Calculated properties

IrPtAg$_2$Cu$_6$ intermetallic [Pm, #6]
functional: DFT-r2SCAN
remark: doubtful
energy of mixing from PtAgCu3 and IrAgCu3 in the R3m structure: 2.737 meV/atom